Calculated properties

finite-field PBEsol run on α-cristobalite SiO₂(101) slab bearing 4.9 single silanols (≡Si-OH) per square nanometer of surface, those unreacted O-H bonds that were held in place (3 per cell) around the step O-H* + HfCl4 → O-HfCl3* + HCl, cell covering 1.6 square nanometres (remark: not checked against measurements; the product may have lower forms; each bond is taken as a local mode) finished: summed infrared intensity of their stretches (after the step, field normal to the surface) = 30 km/mol